With r2SCAN meta-GGA, we obtain for BaTa2O6 (space group P-31m) a calculated minimum vertical gap between the valence and conduction bands of 4.98 eV. Experimentally, BaTa2O6 (tetragonal, P4/mbm) has a band gap of 3.8 eV.
Calculations on LaIrO3 (space group Pnma) with AMSET without the carriers' screening of phonons (r2SCAN's bands fitted to HSE06's, with spin-orbit coupling) yield an AMSET-calculated electron mobility μe at 900 K of 1 cm²/Vs, an AMSET-calculated power factor (PF) at 900 K, maximised over electron concentration of 10.4 μW/(cm K²), an AMSET thermopower at n = 10¹⁹ cm⁻³ and T = 900 K of -602 μV/K, a maximum figure of merit zT under electron doping at 900 K using an assumed lattice thermal conductivity of 0.68, an electron drift mobility along the second-best axis at T = 900 K from AMSET of 2 cm²/Vs and a polar optical phonon scattering rate of electrons in the pure crystal at 900 K of 570.6 per ps.
Calculations on Ca3Bi2 (space group P-3m1) with r2SCAN+rVV10 yield a formation energy from the elements of -1.03 eV per atom. As measured, it has a formation enthalpy of -448 kJ/mol, or -0.928 eV/atom (La2O3 type (D5_2), 298 K).
With r2SCAN meta-GGA, we obtain for Ta3Zn2N (space group P4132) a formation energy from the elements of -0.62 eV per atom.
Calculations on Al2WO6 (space group P42/mnm) with Boltzmann equation in the hybrid HSE06 yield a relative weight of the Wigner coherence term in κ_lat at 300 K (BTE with the HSE06 hybrid functional) of 4.86 %, a lattice thermal conductivity anisotropy ratio κ_max/κ_min at 300 K (BTE, HSE06) of 1.21, a lattice contribution to the thermal conductivity at 300 K, minimized over direction (Boltzmann equation, HSE06 hybrid functional) of 11.19 W m-1 K-1, a mean relative phonon linewidth at 300 K (BTE, HSE06) of 1.61 %, an average lattice thermal conductivity at 300 K from the Boltzmann transport equation (HSE06) of 12.77 W m-1 K-1 and an isotropically averaged κph for 20 nm grains at 300 K at the HSE06 level of 4.88 W m-1 K-1.
Calculations on La6N5 (space group C2/m) with r2SCAN+rVV10 yield a modulus of rigidity (G) of 55 GPa and a Young's modulus of 139 GPa.
Calculations on Bi2Cu(SeO3)4 (space group P21/c) with r2SCAN meta-GGA yield a modulus of rigidity (G) of 20 GPa and a Young's modulus of 52 GPa.
With DD-r2SCANH with spin-orbit coupling, we obtain for CaGa10O16 (space group R3m) a calculated energy band gap of 5.03 eV.